Calculated properties

When Mo5B6 (space group Cmmm) is calculated with SevenNet-0 (machine-learned potential), the volume is 10.1 Å³/atom.